formula	system	functional	remark	d_O-Si [Å]	surface–adsorbate O–V bond length [Å]
α-cristobalite SiO<sub>2</sub>(101) with 4.9 Q³ silanols/nm²	surface O atom (bonded to Si, and to V of the adsorbate; 0.3 Å below the adsorbate-free surface's top heavy atom) beside the adsorbed product of the step O-VO(OiPr)2* → O-VHO(OiPr)* + Me2C=O (earlier: VO(OiPr)3 binds at O-H and loses OiPr as iPrOH), areal coverage of 0.61 per square nanometer	r2SCAN+rVV10	the product may have lower forms	1.62	1.77